Calculated properties

Crystal & Symmetry & System & Functional & Remark & Calculated energy band gap [eV] & experiment \\
\hline
ordered In$_{0.375}$Ga$_{0.625}$P$_{0.25}$As$_{0.75}$ & R3m & -0.8% equibiaxial strain in (0001) & optB86b-vdW & - & 0.00 & - \\
Cu3Zn2Al & Cmmm & on the lattice of Au3Zn2Al & PBEsol+D3(BJ) & - & 0.00 & - \\
Pb$_6$SnTe$_7$ & R$\bar{3}$m & - & HSE & - & 1.00 & - \\
MgBeZn$_2$O$_4$ & I$\bar{4}$2m & - & HSE & - & 3.96 & - \\
ZnAu$_2$Al & P4/mmm & - & HSE & - & 0.00 & - \\
ordered In$_{0.5}$Al$_{1.5}$NAs & P3m1 & under 20 GPa pressure & HSE & - & 0.00 & - \\
Fr$_2$MoOI$_5$ & I4mm & -1.5% strain applied along the [110] axis & r²SCAN & not the ground state & 0.98 & - \\
Li$_2$ZnScInSe$_4$S & Cm & - & HSE & - & 2.91 & - \\
TaPt2 & Cmcm & +0.75% uniaxial strain along [100] & r²SCAN & - & 0.00 & - \\
WMo$_2$ & P4/mmm & - & MS2 & - & 0.00 & - \\
TiAl3-type Pd$_3$In & I4/mmm & -1% equibiaxial strain in (110) & r²SCAN & - & 0.00 & - \\
SrCaNCl & P63mc & - & HSE & - & 3.35 & - \\
CsSnH & Ama2 & - & AM05 & - & 0.62 & - \\
Hf6O & P-31m & on the lattice of Ti6O & GGA-PBEsol & - & 0.00 & - \\
SO2 & P212121 & +1.5% shear strain between [001] and [010] & TPSSh & - & 3.98 & - \\
gamma-InSe & R3m & -1.2% biaxial strain in the (0001) plane & HSE06+D3(BJ) & - & 1.40 & unstrained InSe (γ, R3m): band gap 1.26 eV (single crystal, 300 K, direct) \\
ordered Na$_{1.5}$Li$_{0.5}$SrO$_2$ & Cm & -1% equibiaxial strain in (100) & HSE & - & 4.42 & - \\
ordered Mg$_{0.5}$Hg$_{0.5}$O & R$\bar{3}$m & +2% strain applied along the [1$\bar{1}$00] axis & HSE & - & 3.21 & - \\
zinc tantalate & C2 & - & AM05 & - & 3.91 & ZnTa2O6 (Pbcn): band gap 4.36 eV \\
Na2HfSeO6 & R-3 & - & HSE & - & 4.02 & - \\
MgVI$_4$ & P2/m & - & rVV10 & - & 1.17 & - \\
Mo & R-3m & - & HISS & - & 0.00 & Mo (Im-3m): band gap 0 eV (a metal, no gap) \\
YIn$_2$GaN$_4$ & P$\bar{4}$2m & in the unit cell of YScIn$_2$N$_4$ & HSE & - & 1.51 & - \\
TiSiC2 & P63mc & - & r²SCAN & - & 1.21 & - \\